Computed values

Within r²SCAN+U, CsRbPuBr6 (space group #9) is found to have a volume magnetization μ0M of 0.14 T.
Cr4PuS8 (space group R-3m) was studied in r²SCAN, where its volume magnetization μ0M equals 0.45 T and its P(EF) equals 100 %.